Computed values

formula & case & method & remark & E$_{vac}$ − E$_{VBM}$ [eV] \\
\hline
AlBAs$_2$ & sheet & DFT (PBEsol) & - & 5.15 \\
HfSSe & sheet, uniaxial strain ε$_{xx}$ = -1.6%, x ∥ shortest lattice vector & DFT-LDA & - & 5.73 \\
MgI$_2$ & sheet & MS2 & - & 6.73 \\
ZrTiSnSe$_6$ & sheet, in-plane ε$_{xx}$ = ε$_{yy}$ = +2.4% & DFT (PBE) & - & 5.89 \\
In$_3$GaSe$_3$S & sheet & DFT (PBEsol) & - & 6.06 \\
Al6Se5S & sheet, +0.5% biaxial strain in its plane & DFT (PBEsol) & - & 5.93 \\
PtSe$_2$ & sheet & DFT (PBEsol) & - & 5.73 \\
HfZrSe$_2$Te$_2$ & sheet & r2SCAN meta-GGA & - & 4.94 \\
Bi$_2$S$_3$ & sheet, cell parameters taken from Bi$_2$Se$_3$ & HSE06@PBE & - & 6.92 \\
GaS & sheet & DFT (PBEsol) & - & 6.26 \\
GeSc$_2$Se$_4$ & sheet & r2SCAN+rVV10 & doubtful & 5.26 \\
SnO & sheet, uniaxial strain ε$_{xx}$ = +1.5%, x ∥ shortest lattice vector & HSE06@PBE & - & 6.12 \\
PtZrS$_4$ & sheet, cell parameters taken from HfZrS$_4$ & DFT (PBEsol) & - & 6.28 \\
SnBi$_2$Te$_4$ & sheet & DFT (PBEsol) & - & 5.19 \\
GaSbBr$_6$ & sheet, in-plane ε$_{xx}$ = ε$_{yy}$ = +6% & PBEsol+D3(BJ) & - & 7.02 \\
CdZnCl4 & sheet & DFT (PBE) & - & 7.89 \\